Calculations on a neutral Ga interstitial in In3Ga2AlAs6 in P3m1 (36-atom cell) with DFT-PBE (remark: doubtful) yield a net spin magnetization integrated over the cell of 0.324 μ_B and a largest atomic spin magnetic moment of 0.047 μ_B. With PBE+D3(BJ), we obtain for the Se_N defect in In₃AlNSb₃ in R3m ((0001) biaxial strain ε∥ = +1.2% (ordered-cell indexing), 1 of 4 sublattice sites) (remark: doubtful: it includes the strain energy of another functional's geometry) a substitution energy of -1.83 eV. With rev-vdW-DF2, we obtain for InAl₃Sb₃N in R3m a calculated electronic band gap of 0.00 eV. With DFT-PBE, we obtain for the neutral Se_S defect in a sheet of HfSSe (36-atom supercell, referenced to the pure elements) a formation energy E_f of 0.35 eV. With DFT (r2SCAN), we obtain for a neutral Rh vacancy in ZnRh2O4 in Fd-3m (56-atom cell, from the pure elements) a formation energy E_f of 1.98 eV. Calculations on the (100) Zr₂SrBaO₆ surface in I-42m (8.8 Å thick) with DFT-PBE yield a VBM depth below vacuum of 5.73 eV. With DFT-PBEsol, we obtain for the (10-10) ordered Ta₀.₅Nb₀.₅C surface in P-3m1 (16.2 Å thick) a calculated electronic band gap of 0.00 eV. With DFT (r2SCAN), we obtain for the B_C defect (site 3 of 3) in Si₅C₃Ge₂ in R3m (16.7% B doping) an electronic density of states near the Fermi level (within about 0.4 eV) of 0.153 states/eV per atom.